- a-InGaZnO$_4$ cooled at a rate of 3 × 10¹² K/s, Ga atom (bonded to 4 O; 2.57 Å from the defect) at interstitial H (charge +1; as a hydroxyl; nearest metals Zn at 2.4 Å, Zn at 2.4 Å, In at 2.5 Å, Ga at 2.6 Å and Ga at 2.9 Å): HSE06 on r2SCAN geometries (remark: such values missed their lab check; a learned potential made the glass; includes a lasting rearrangement of the glass) ⁷¹Ga quadrupole coupling constant (C_Q) -14.5 MHz